Calculated properties

crystal, case, theory, remark, isotropic part of the nitrogen-14 hyperfine tensor [MHz], nitrogen-14 anisotropic hyperfine parameter (A∥ − a)/2 [MHz]
wurtzite aluminum nitride, "nitrogen vacancy next to a hafnium-on-aluminum substitution, charge +1, spin 1/2, about Cs symmetry, nucleus: N with 4 Al at 1.86 to 1.91 Å, 4.23 Å from the atom with the most spin, mean of 2 alike", r²SCAN on HSE06 geometries, in a test radical the isotropic part was over 25% off the all-electron value, 2.40, 0.50